First-principles data

According to SevenNet-0 (machine-learned potential), Cd2Fe3Si (R-3m) (+0.8% biaxial strain in the (0001) plane) has a lowest Γ-point phonon frequency excluding acoustic modes (imaginary reported as negative) of 91.95 1/cm.
At the DFT (r2SCAN) level, ordered Mg0.25Cd0.25Hg0.5Te (I-42m, tetragonal) shows a lowest Γ-point phonon frequency excluding acoustic modes (imaginary reported as negative) of 21.85 1/cm.
At the r²SCAN+D3(BJ) level, Ag3VS2Se2 (Cmm2, orthorhombic) shows a lowest Γ-point phonon frequency excluding acoustic modes (imaginary reported as negative) of 30.18 1/cm.
At the hybrid DFT (HSE06) level, InGaS2Se (Cm, monoclinic) ((001) biaxial strain, ε = +2.25%) shows a lowest Γ-point phonon frequency excluding acoustic modes (imaginary reported as negative) of 38.38 1/cm.
According to vdW-DF-C09, SrPb2Bi (P4/mmm) (remark: doubtful: the differences between the cells may be largely numerical noise or rounding) has a lowest Γ-point phonon frequency excluding acoustic modes (imaginary reported as negative) of 42.98 1/cm.
At the DFT (PBEsol) level, Ga6As5Sb (P-4m2) shows a lowest Γ-point phonon frequency excluding acoustic modes (imaginary reported as negative) of 45.02 1/cm, a direction-averaged lattice contribution to the thermal conductivity at room temperature of 20.34 W/mK, an in-plane (⊥ c) lattice thermal conductivity at room temperature of 22.73 W/mK and an average lattice thermal conductivity of the isotopically pure crystal at room temperature of 20.68 W/mK.
According to PET-OMAD-S (machine-learned potential), BaMgAl (I4/mmm) (-1% uniaxial strain along [110]) has a lowest Γ-point phonon frequency excluding acoustic modes (imaginary reported as negative) of 63.63 1/cm.
According to DFT (r2SCAN), ZnGaAlS2O2 (C2, monoclinic) ((001) biaxial strain, ε = +1%) has a lowest Γ-point phonon frequency excluding acoustic modes (imaginary reported as negative) of 107.8 1/cm.
According to DFT (r2SCAN), Eu2PdCuP2 (P-6m2) (on the lattice of Ca2PdCuP2) has a lowest Γ-point phonon frequency excluding acoustic modes (imaginary reported as negative) of 83.70 1/cm.
At the PET-OMat-S (machine-learned potential) level, NbNi3 (Pm-3n, cubic) shows a lowest Γ-point phonon frequency excluding acoustic modes (imaginary reported as negative) of 83.94 1/cm.
According to hybrid DFT (HSE06), Au4In7Pd (P-43m) has a lowest Γ-point phonon frequency excluding acoustic modes (imaginary reported as negative) of 13.26 1/cm.
At the PET-OMAD-S (machine-learned potential) level, TiAg2In (Fm-3m) shows a lowest Γ-point phonon frequency excluding acoustic modes (imaginary reported as negative) of 111.3 1/cm.